Calculated properties

[r2SCAN+rVV10] C7H9NO2 (P-1): nearest neighbours (H–O) = 0.98 Å, nearest neighbours (C–H) = 1.08 Å, nearest neighbours (C–N) = 1.34 Å
[r2SCAN+U] lammerite (copper(II) orthoarsenate) (P21/c): nearest neighbours (As–O) = 1.67 Å, nearest neighbours (Cu–O) = 1.93 Å
[r²SCAN] Ca2Sc3S6 (C2/m): nearest neighbours (Sc–S) = 2.60 Å, nearest neighbours (Ca–S) = 2.79 Å
[r²SCAN] Ba2Sr (I4/mmm): nearest neighbours (Ba–Sr) = 4.32 Å
[r²SCAN] TiIrCuSn (F-43m): nearest neighbours (Ir–Sn) = 2.72 Å, nearest neighbours (Ti–Cu) = 2.72 Å, nearest neighbours (Ti–Ir) = 2.72 Å
[r²SCAN] Hf4GaSnN2 (P-6m2): nearest neighbours (Hf–N) = 2.24 Å, nearest neighbours (Hf–Ga) = 2.87 Å, nearest neighbours (Hf–Sn) = 3.03 Å
[r²SCAN] Rh2CuAl (Fm-3m): nearest neighbours (Rh–Al) = 2.56 Å, nearest neighbours (Rh–Cu) = 2.56 Å
[r²SCAN] Ti6ZnSb (Pm-3): nearest neighbours (Ti–Ti) = 2.51 Å, nearest neighbours (Ti–Zn) = 2.86 Å, nearest neighbours (Ti–Sb) = 2.89 Å